Crystal, Symmetry, Method, Result, experimental value
orthorhombic KMnF3, "Pnma, no. 62", r2SCAN+SOC, anisotropy constant K 0.0003 MJ/m³; magneto-crystalline anisotropy energy E_MCA 0.0001 meV per magnetic atom, -
MnRh5Ga4, P4/mmm, r2SCAN+SOC, anisotropy constant K -0.032 MJ/m³; magneto-crystalline anisotropy energy E_MCA -0.027 meV per magnetic atom, -
orthorhombic Ti6Fe5Rh, "Cmmm, no. 65", r2SCAN+SOC, anisotropy constant K 0.025 MJ/m³; magneto-crystalline anisotropy energy E_MCA 0.0051 meV per magnetic atom, -
orthorhombic FeIr3, "Pmmm, no. 47", r2SCAN+SOC, anisotropy constant K 3.42 MJ/m³; magneto-crystalline anisotropy energy E_MCA 1.2 meV per magnetic atom, -
Co6Ge2C, P4/mmm, r2SCAN+SOC, anisotropy constant K -0.14 MJ/m³; magneto-crystalline anisotropy energy E_MCA -0.015 meV per magnetic atom, -
orthorhombic VCr2Ir5, "Immm, no. 71", r2SCAN+SOC, anisotropy constant K 0.17 MJ/m³; magneto-crystalline anisotropy energy E_MCA 0.057 meV per magnetic atom, -
tetragonal Ni4Cu, "I4/m, no. 87", r2SCAN+SOC, anisotropy constant K 0.28 MJ/m³; magneto-crystalline anisotropy energy E_MCA 0.023 meV per magnetic atom; μ₀H_K 1.2 T; κ (magnetic hardness) 1.02; upper limit of the energy product 68 kJ/m³, -
tetragonal VNi14Pt, "P4/mmm, no. 123", r2SCAN+SOC, anisotropy constant K 0.36 MJ/m³; magneto-crystalline anisotropy energy E_MCA 0.030 meV per magnetic atom; μ₀H_K 1.9 T; κ (magnetic hardness) 1.43; upper limit of the energy product 44 kJ/m³, -
TaCrP, Pnma, r2SCAN+SOC, anisotropy constant K 0.82 MJ/m³; magneto-crystalline anisotropy energy E_MCA 0.21 meV per magnetic atom; μ₀H_K 3.9 T; κ (magnetic hardness) 1.94; upper limit of the energy product 55 kJ/m³, -
tetragonal CeCrTiO6, "P42nm, no. 102", r2SCAN+SOC, anisotropy constant K 0.086 MJ/m³; magneto-crystalline anisotropy energy E_MCA 0.056 meV per magnetic atom; μ₀H_K 0.98 T; κ (magnetic hardness) 1.48; upper limit of the energy product 10 kJ/m³, -
orthorhombic VFe14Ge, "Cmmm, no. 65", r2SCAN+SOC, anisotropy constant K 0.26 MJ/m³; magneto-crystalline anisotropy energy E_MCA 0.021 meV per magnetic atom; μ₀H_K 0.31 T; κ (magnetic hardness) 0.28; upper limit of the energy product 439 kJ/m³, -
monoclinic V5Al2, "C2/m, no. 12", r2SCAN+SOC, anisotropy constant K 0.085 MJ/m³; magneto-crystalline anisotropy energy E_MCA 0.013 meV per magnetic atom, -
Nb3Fe8Ni, R3m, r2SCAN+SOC, anisotropy constant K -0.016 MJ/m³; magneto-crystalline anisotropy energy E_MCA -0.0018 meV per magnetic atom, -
tetragonal Ti3Fe2Rh, "P4/mmm, no. 123", r2SCAN+SOC, anisotropy constant K -0.0052 MJ/m³; magneto-crystalline anisotropy energy E_MCA -0.0013 meV per magnetic atom, -
hexagonal Sc3CoRu2Sn3, "P-62m, no. 189", r2SCAN+SOC, anisotropy constant K 0.25 MJ/m³; magneto-crystalline anisotropy energy E_MCA 0.25 meV per magnetic atom, -
CaMnF6, C2/m, r2SCAN+SOC, anisotropy constant K 0.0012 MJ/m³; magneto-crystalline anisotropy energy E_MCA 0.0009 meV per magnetic atom, -
orthorhombic SrCoNi, "Imma, no. 74", r2SCAN+SOC, anisotropy constant K 0.33 MJ/m³; magneto-crystalline anisotropy energy E_MCA 0.11 meV per magnetic atom; μ₀H_K 2.2 T; κ (magnetic hardness) 1.70; upper limit of the energy product 29 kJ/m³, -
tetragonal Mn2TaGe, "I4/mmm, no. 139", r2SCAN+SOC, anisotropy constant K 1.21 MJ/m³; magneto-crystalline anisotropy energy E_MCA 0.23 meV per magnetic atom, -
orthorhombic CrCoNi2, "Pmmn, no. 59", r2SCAN+SOC, anisotropy constant K 0.63 MJ/m³; magneto-crystalline anisotropy energy E_MCA 0.087 meV per magnetic atom, -
hexagonal TiFeGe, "P-62m, no. 189", r2SCAN+SOC, anisotropy constant K 0.22 MJ/m³; magneto-crystalline anisotropy energy E_MCA 0.059 meV per magnetic atom, -
C20H20MnN2O8, P-1, r2SCAN+SOC, anisotropy constant K 0.0077 MJ/m³; magneto-crystalline anisotropy energy E_MCA 0.022 meV per magnetic atom, -
orthorhombic MnThSe3, "Cmcm, no. 63", r2SCAN+SOC, anisotropy constant K 0.016 MJ/m³; magneto-crystalline anisotropy energy E_MCA 0.012 meV per magnetic atom, -
ZnCr2SnO6, R3, r2SCAN+SOC, anisotropy constant K 0.022 MJ/m³; magneto-crystalline anisotropy energy E_MCA 0.0071 meV per magnetic atom, -
hexagonal ZrNi5, "P6/mmm, no. 191", r2SCAN+SOC, anisotropy constant K 0.12 MJ/m³; magneto-crystalline anisotropy energy E_MCA 0.011 meV per magnetic atom; μ₀H_K 1.2 T; κ (magnetic hardness) 1.52; upper limit of the energy product 13 kJ/m³, -
FeNi12Cu3, P4/mmm, r2SCAN+SOC, anisotropy constant K -0.16 MJ/m³; magneto-crystalline anisotropy energy E_MCA -0.013 meV per magnetic atom, -
monoclinic Fe2CoNi8, "C2/m, no. 12", r2SCAN+SOC, anisotropy constant K 0.18 MJ/m³; magneto-crystalline anisotropy energy E_MCA 0.012 meV per magnetic atom; μ₀H_K 0.35 T; κ (magnetic hardness) 0.36; upper limit of the energy product 264 kJ/m³, -
tetragonal CoNiZn2, "I4/mmm, no. 139", r2SCAN+SOC, anisotropy constant K -0.56 MJ/m³; magneto-crystalline anisotropy energy E_MCA -0.17 meV per magnetic atom, -
monoclinic Fe5Ni5Cu2, "C2/m, no. 12", r2SCAN+SOC, anisotropy constant K 0.097 MJ/m³; magneto-crystalline anisotropy energy E_MCA 0.0082 meV per magnetic atom; μ₀H_K 0.16 T; κ (magnetic hardness) 0.23; upper limit of the energy product 175 kJ/m³, -
rhombohedral V7Ni6, "R-3m, no. 166", r2SCAN+SOC, anisotropy constant K 0.29 MJ/m³; magneto-crystalline anisotropy energy E_MCA 0.072 meV per magnetic atom, -
tetragonal Co2MnSi, "P4/mmm, no. 123", r2SCAN+SOC, anisotropy constant K -0.046 MJ/m³; magneto-crystalline anisotropy energy E_MCA -0.0042 meV per magnetic atom, "Co2MnSi (phase not stated): magnetic anisotropy constant = 0.009 MJ/m³ (cubic anisotropy, magnitude only, in-plane easy axis [110], (001) epitaxial annealed film, Brillouin light scattering)"
tetragonal V2Mn, "I4/mmm, no. 139", r2SCAN+SOC, anisotropy constant K -0.0008 MJ/m³; magneto-crystalline anisotropy energy E_MCA -0.0001 meV per magnetic atom, -
tetragonal V5NiIr4, "P4/mmm, no. 123", r2SCAN+SOC, anisotropy constant K 0.49 MJ/m³; magneto-crystalline anisotropy energy E_MCA 0.10 meV per magnetic atom; μ₀H_K 3.7 T; κ (magnetic hardness) 2.35; upper limit of the energy product 22 kJ/m³; μ₀M_spin 0.34 T, -